Calculated properties

zirconium disilicide [Cmcm], Ga_i center / optB86b-vdW on r2SCAN geometries (remark: not checked against measurements; it pushes an atom of Si off its site) / dissolution energy of Ga, referenced to bulk Ga 2.92 eV
Ni2Al3 [P-3m1], Co on Al's site, the lowest of the inequivalent sites / optB86b-vdW on r2SCAN geometries (remark: not checked against measurements) / defect formation energy of dissolved Co, chemical potentials fixed by bulk Co and bulk Al 2.10 eV
an extra Co atom in amorphous Sc2O3, charge +3, Fermi level at mid-gap, mean over cells' lowest sites / r²SCAN (remark: not checked against measurements; a learned potential made the glass) / dissolution energy relative to bulk Co 1.65 eV / E_sol (ref. free Co atom) -2.98 eV
silver [Fm-3m], Hf_Ag center / r²SCAN (remark: not checked against measurements) / dissolution energy of Hf, referenced to bulk Hf 0.61 eV
ZrC [Fm-3m], Mn on Zr's site / r²SCAN (remark: not checked against measurements) / defect formation energy of dissolved Mn, chemical potentials fixed by bulk Mn and bulk Zr 3.74 eV
tantalum aluminum carbide (Ta2AlC) [P63/mmc], F_i center, lowest-energy site, F coordinated by 3 Al and 2 Ta, relative to gas-phase F2 / r²SCAN (remark: not checked against measurements) / heat of solution without zero-point correction -2.38 eV / ZPE-corrected solution energy -2.37 eV
tantalum disilicide [P6222], Be_Ta center, rich limits from the elemental reference phases or the onset of spontaneous vacancy formation, neglecting secondary compound phases / r²SCAN (remark: not checked against measurements) / heat of solution of bulk beryllium at the Ta-rich limit 3.67 eV / heat of solution of bulk beryllium at the Si-rich limit 2.30 eV
Os-Al compound OsAl [Pm-3m], Re_Al center, rich limits from the elemental reference phases or the onset of spontaneous vacancy formation, neglecting secondary compound phases / optB86b-vdW on r2SCAN geometries (remark: not checked against measurements) / heat of solution of bulk rhenium at the Os-rich limit 0.27 eV / heat of solution of bulk rhenium at the Al-rich limit 1.01 eV